SnVMoS₆ in P3m1, at 4 GPa by PBEsol+DMFT => largest screened d-shell local moment in the paramagnetic phase 0.661 Bohr magnetons, largest instantaneous d-shell moment m_inst 1.879 Bohr magnetons, quasiparticle mass renormalisation 1.528
BiCo2F9 in P321 by PBEsol+DMFT => largest screened d-shell local moment in the paramagnetic phase 3.812 Bohr magnetons, largest instantaneous d-shell moment m_inst 3.834 Bohr magnetons
MnFe₃Si₄ in R3, -1.6% biaxial strain in the (0001) plane by PBEsol+DMFT => largest screened d-shell local moment in the paramagnetic phase 0.544 Bohr magnetons, largest instantaneous d-shell moment m_inst 1.872 Bohr magnetons, quasiparticle mass renormalisation 1.467
Ca2Ni6GaC in R-3m by PBEsol+DMFT => largest screened d-shell local moment in the paramagnetic phase 0.040 Bohr magnetons, largest instantaneous d-shell moment m_inst 0.985 Bohr magnetons, quasiparticle mass renormalisation 1.287
TiAg₆Al₅ in Cmmm by PBEsol+DMFT => largest screened d-shell local moment in the paramagnetic phase 0.520 Bohr magnetons, largest instantaneous d-shell moment m_inst 1.753 Bohr magnetons, quasiparticle mass renormalisation 1.240
Co₃Pt₂Pd₂Ni in P4̄m2 by PBEsol+DMFT => largest screened d-shell local moment in the paramagnetic phase 1.779 Bohr magnetons, largest instantaneous d-shell moment m_inst 1.969 Bohr magnetons
Nb₃CrN₄ in R3̄m, on the lattice of Hf3CrN4 by PBEsol+DMFT => largest screened d-shell local moment in the paramagnetic phase 2.352 Bohr magnetons, largest instantaneous d-shell moment m_inst 2.722 Bohr magnetons
MnIr4Ge6 in I-42m by PBEsol+DMFT (remark: not the ground state) => largest screened d-shell local moment in the paramagnetic phase 4.187 Bohr magnetons, largest instantaneous d-shell moment m_inst 4.251 Bohr magnetons
Co₄AgNi in P6̄m2 by PBEsol+DMFT => largest screened d-shell local moment in the paramagnetic phase 1.007 Bohr magnetons, largest instantaneous d-shell moment m_inst 1.683 Bohr magnetons, quasiparticle mass renormalisation 2.532
Fe₇InAl₄ in P3̄m1 by PBEsol+DMFT => largest screened d-shell local moment in the paramagnetic phase 1.719 Bohr magnetons, largest instantaneous d-shell moment m_inst 2.299 Bohr magnetons
Ni₄Cu₃ in I4/mmm, +1.5% biaxial strain in the (001) plane by PBEsol+DMFT => largest screened d-shell local moment in the paramagnetic phase 0.293 Bohr magnetons, largest instantaneous d-shell moment m_inst 1.014 Bohr magnetons, quasiparticle mass renormalisation 2.132
cubic perovskite PbVO₃ by PBEsol+DMFT => largest screened d-shell local moment in the paramagnetic phase 0.425 Bohr magnetons, largest instantaneous d-shell moment m_inst 1.587 Bohr magnetons, quasiparticle mass renormalisation 1.654
Rh5Ni3 in I-4m2 by PBEsol+DMFT => largest screened d-shell local moment in the paramagnetic phase 0.267 Bohr magnetons, largest instantaneous d-shell moment m_inst 1.295 Bohr magnetons, quasiparticle mass renormalisation 1.519
Fe₁₀MnCo in P1̄ by PBEsol+DMFT => largest screened d-shell local moment in the paramagnetic phase 2.405 Bohr magnetons, largest instantaneous d-shell moment m_inst 2.960 Bohr magnetons
Ta₄CrW₃N₄ in I4mm, +3% biaxial strain in the (001) plane, other dimensions held by PBEsol+DMFT => largest screened d-shell local moment in the paramagnetic phase 0.151 Bohr magnetons, largest instantaneous d-shell moment m_inst 1.865 Bohr magnetons, quasiparticle mass renormalisation 1.060
PtMo₂Se₂Te₄ in P6̄m2 by PBEsol+DMFT => largest screened d-shell local moment in the paramagnetic phase 0.000 Bohr magnetons, largest instantaneous d-shell moment m_inst 1.789 Bohr magnetons, quasiparticle mass renormalisation 1.013
FePt₆Au in I4/mmm, on the lattice of FePt6Cu by PBEsol+DMFT => largest screened d-shell local moment in the paramagnetic phase 2.900 Bohr magnetons, largest instantaneous d-shell moment m_inst 3.044 Bohr magnetons
TiCoSi in Pnma, at 4 GPa by PBEsol+DMFT => largest screened d-shell local moment in the paramagnetic phase 0.141 Bohr magnetons, largest instantaneous d-shell moment m_inst 1.615 Bohr magnetons, quasiparticle mass renormalisation 1.244
Mg₈TiSi₃O₁₆ in Pm by PBEsol+DMFT => largest screened d-shell local moment in the paramagnetic phase 0.000 Bohr magnetons, largest instantaneous d-shell moment m_inst 1.224 Bohr magnetons
VMn₂Ge in P4/mmm, +2.4% biaxial strain in the (100) plane, other dimensions held by PBEsol+DMFT => largest screened d-shell local moment in the paramagnetic phase 0.660 Bohr magnetons, largest instantaneous d-shell moment m_inst 2.045 Bohr magnetons, quasiparticle mass renormalisation 1.809
Co2Pt7 in P-31m by PBEsol+DMFT => largest screened d-shell local moment in the paramagnetic phase 1.682 Bohr magnetons, largest instantaneous d-shell moment m_inst 1.932 Bohr magnetons
FeMoSe₄ in P2/c by PBEsol+DMFT => largest screened d-shell local moment in the paramagnetic phase 0.284 Bohr magnetons, largest instantaneous d-shell moment m_inst 1.779 Bohr magnetons, quasiparticle mass renormalisation 1.264
MnSe in P3̄m1, +2% biaxial strain in the (0001) plane, other dimensions held by PBEsol+DMFT => largest screened d-shell local moment in the paramagnetic phase 4.778 Bohr magnetons, largest instantaneous d-shell moment m_inst 4.800 Bohr magnetons
SrMnP2 in I4/mmm, at 1.5 GPa by PBEsol+DMFT => largest screened d-shell local moment in the paramagnetic phase 1.732 Bohr magnetons, largest instantaneous d-shell moment m_inst 2.512 Bohr magnetons
VGaF₃ in Pm3̄m, -2% biaxial strain in the (001) plane by PBEsol+DMFT => largest screened d-shell local moment in the paramagnetic phase 2.949 Bohr magnetons, largest instantaneous d-shell moment m_inst 2.989 Bohr magnetons
Sc₄PdNi₃ in R3̄m by PBEsol+DMFT => largest screened d-shell local moment in the paramagnetic phase 0.065 Bohr magnetons, largest instantaneous d-shell moment m_inst 1.012 Bohr magnetons, quasiparticle mass renormalisation 1.135
TiReSTe₃ in P3m1 by PBEsol+DMFT => largest screened d-shell local moment in the paramagnetic phase 0.117 Bohr magnetons, largest instantaneous d-shell moment m_inst 1.550 Bohr magnetons, quasiparticle mass renormalisation 1.056
ErPdAs₂ in P4/nmm by PBEsol+DMFT (remark: not the ground state) => largest screened d-shell local moment in the paramagnetic phase 0.039 Bohr magnetons, largest instantaneous d-shell moment m_inst 0.760 Bohr magnetons, quasiparticle mass renormalisation 1.022
Cu₂CrSnSe₄ in I4̄2m by PBEsol+DMFT => largest screened d-shell local moment in the paramagnetic phase 4.388 Bohr magnetons, largest instantaneous d-shell moment m_inst 4.466 Bohr magnetons
AuNi₂InSn₄ in P3̄m1 by PBEsol+DMFT => largest screened d-shell local moment in the paramagnetic phase 0.044 Bohr magnetons, largest instantaneous d-shell moment m_inst 0.945 Bohr magnetons, quasiparticle mass renormalisation 1.093
Fe₃Co₃Ni in I4mm, -2.4% biaxial strain in the (110) plane by PBEsol+DMFT => largest screened d-shell local moment in the paramagnetic phase 2.091 Bohr magnetons, largest instantaneous d-shell moment m_inst 2.526 Bohr magnetons
WCo₅ in Amm2 by PBEsol+DMFT => largest screened d-shell local moment in the paramagnetic phase 0.625 Bohr magnetons, largest instantaneous d-shell moment m_inst 1.596 Bohr magnetons, quasiparticle mass renormalisation 1.873